First-principles data

crystal  case  method  remark  result
a-Ga-Zn-O (cation ratio Ga:Zn = 2:1)  Ga atom (with a share of the trapped electrons; neighbours O at 1.86, 1.88 and 1.90 Å; nearest metal Ga at 2.43 Å; 4.04 Å from the defect) at interstitial H (charge -1; as a hydroxyl; nearest metals Ga at 2.5 Å, Ga at 2.5 Å, Ga at 2.6 Å, Ga at 3.0 Å and Ga at 3.1 Å)  LAK on r2SCAN geometries  such values missed their lab check; a learned potential made the glass; metals trap two of the electrons; includes a lasting rearrangement of the glass  ⁷¹Ga quadrupolar coupling constant C_Q 16.2 MHz; EFG asymmetry parameter η 0.44
a-In-Ga-O (cation ratio In:Ga = 1:5)  Ga atom (bonded to 5 O; 3.97 Å from the defect) at interstitial H (charge -1; as a hydroxyl; nearest metals Ga at 2.6 Å, In at 2.7 Å, Ga at 2.8 Å, Ga at 2.9 Å and Ga at 3.2 Å)  HSE06 on r2SCAN geometries  such values missed their lab check; a learned potential made the glass; metals trap two of the electrons, and in HSE06 such forms are almost never as stable as charge +1; includes a lasting rearrangement of the glass; the sign means little, as η is near 1  ⁷¹Ga quadrupolar coupling constant C_Q -22.4 MHz